Calculated properties

formula & case & functional & bond length Si-O (the shortest at the defect) [Å] & net spin moment [μB] \\
\hline
monoclinic hafnium dioxide & complex formed by substitutional Si on the Hf site and a Cu interstitial, charge +2, C1 symmetry & DFT (r2SCAN) & 1.659 & 1 \\